DFT results

PBE run on monoclinic SnGeSiN4 [Pm, No. 6], neutral tin-site vacancy (V_Sn) (site 1 of 2), supercell size: 28 atoms finished: cell spin magnetic moment = 4 μB, maximum site-projected spin moment = 0.285 μB
MACE-MPA-0+D3(BJ) (machine-learned potential) run on orthorhombic Hf2ZrSnO8 [Pmmm, No. 47], neutral oxygen-site vacancy (V_O) (next to 2 Hf and 1 Zr), 24-atom cell, chemical potentials of the pure elements finished: defect formation energy = 6.03 eV
SCAN run on CdZnCl2Br2 [Cm] finished: electron band mass = 0.33 m_e
optB88-vdW run on Ta2NbSe2Te4 [Cm], neutral Nb-on-Te antisite (site 2 of 4), 27-atom cell, from the pure elements (remark: doubtful: it includes the strain energy of another functional's geometry) finished: defect formation energy = 2.74 eV
PBE run on rhombohedral MnZnTe2 [R3m, No. 160], (11-20) surface plane, t_film = 8.7 Å (remark: not the ground state; doubtful: it includes the strain energy of another functional's geometry) finished: E_surf = 0.32 J m-2
LDA run on zinc-blende CdTe [F-43m], (110) surface, 9.4 Å film finished: conduction band minimum below the vacuum level = 4.31 eV [observed: CdTe (F-43m): electron affinity 4.5 eV (300 K)]
PBEsol run on zinc telluride, (110) surface plane, t_film = 8.7 Å (remark: doubtful: it includes the strain energy of another functional's geometry) finished: E_surf = 0.41 J m-2 [observed: surface energy 0.56 J/m² ((110) face, fracture energy, fracture experiments)]
r2SCAN run on orthorhombic Ba2CuO3 [Immm, No. 71], (001) surface plane, t_film = 12.9 Å (remark: doubtful) finished: density of states within about 0.2 eV of the Fermi energy = 0.113 states/eV per atom
PBE run on hexagonal NbWTe4 [P-6m2, No. 187], neutral interstitial oxygen atom (O_i), supercell size: 24 atoms finished: density of states within about 0.4 eV of the Fermi energy = 0.219 states/eV per atom
WC run on monoclinic SrLiFeO3 [P2/m, No. 10], fluorine-for-oxygen substitution (F_O) (site 4 of 4), doped with 16.7% fluorine finished: density of states within about 0.4 eV of the Fermi energy = 0.339 states/eV per atom, spin polarization around the Fermi energy = -92.46 %, cell spin magnetic moment = 5 μB, maximum site-projected spin moment = 2.222 μB
PBEsol run on monoclinic Mg2GeSiN4 [Pc, No. 7] finished: average distance between Si and its 4 nearest neighbours = 1.762 angstrom
WC run on tetragonal WMo3Ge4Si4 [P4mm, No. 99] finished: density of states within about 0.4 eV of the Fermi energy = 0.185 states/eV per atom
PBEsol run on CdInAlO4 [R3m], Cl substituting for O (site 4 of 4), 1 in 16 finished: calculated maximum gap around the Fermi energy = 0.808 eV, calculated energy of the lowest unoccupied state relative to the highest occupied state = 0.000 eV
PBEsol run on tetragonal LaCu2Si2 [I4/mmm, No. 139], (100) surface plane, t_film = 8.3 Å finished: density of states within about 0.2 eV of the Fermi energy = 0.510 states/eV per atom
PBE run on orthorhombic CuAlH4 [Cmmm, No. 65], (100) surface plane, t_film = 8.8 Å finished: density of states within about 0.2 eV of the Fermi energy = 0.101 states/eV per atom
rev-vdW-DF2 run on orthorhombic Li6SbAs [Amm2, No. 38] (remark: doubtful: it includes the strain energy of another functional's geometry) finished: formation energy = -0.67 eV atom⁻¹
PBEsol run on trigonal SnGe4Si [P3m1, No. 156], indium-for-tin substitution (In_Sn), 1/4 substitution (remark: doubtful) finished: substitutional energy = 0.21 eV
HSE06@PBE run on orthorhombic bismuth selenochloride [Pnma, No. 62], (001) surface plane, t_film = 15.6 Å finished: conduction band minimum below the vacuum level = 4.17 eV
PBEsol run on monoclinic Fe4Ni [C2/m, No. 12] finished: formation energy = 0.03 eV atom⁻¹
LDA run on triclinic TlInAl2Br8 [P-1, No. 2], ultrathin sheet, 2 layers thick finished: electron band mass = 0.58 m_e
PBE run on CsCl-type LaHg, (110) surface plane, t_film = 13.8 Å finished: nearest-neighbor distance averaged over all atoms = 3.315 angstrom, slab thickness between the outermost nuclei = 10.93 angstrom, shortest interatomic distance = 3.264 angstrom
r2SCAN run on orthorhombic Nb2TaCN2 [Amm2, No. 38] finished: density of states within about 0.4 eV of the Fermi energy = 0.429 states/eV per atom
PBEsol+D3(BJ) run on tetragonal germanium(IV) sulfide [I-42d, No. 122], (110) surface plane, t_film = 5.9 Å finished: ionization potential (IP) = 6.29 eV
PBE+D3 run on trigonal In2GaN3 [P3m1, No. 156], cadmium-for-indium substitution (Cd_In) (site 1 of 4), doped with 25% cadmium (remark: doubtful: a missing or small moment may come from starting with too little spin, or none) finished: cell spin magnetic moment = 0.000 μB, maximum site-projected spin moment = 0.000 μB